Calculated properties

[PBEsol (partly with r²SCAN force constants) + T-matrix and Boltzmann transport] 3C-SiC (space group F-43m), Au on Si's site, neutral, 3 unpaired electrons (remark: the same calculation in r2SCAN missed its lab check; leaves out scattering by the defect's spin or reorientation; from a small supercell, whose images affect the defect strongly): defect concentration at which κ_latt(300 K) is 10% below its defect-free value = 2.5e+18 cm⁻³, defect concentration at which κ_latt(300 K) is 50% below its defect-free value = 4.1e+19 cm⁻³
[PBEsol (partly with r²SCAN force constants) + T-matrix and Boltzmann transport] zinc-blende GaAs (space group F-43m), Y on Ga's site, neutral (remark: the same calculation in r2SCAN missed its lab check; from a small supercell, whose images affect the defect strongly): defect concentration at which κ_latt(300 K) is 10% below its defect-free value = 3.3e+18 cm⁻³, defect concentration at which κ_latt(300 K) is 50% below its defect-free value = 9.4e+19 cm⁻³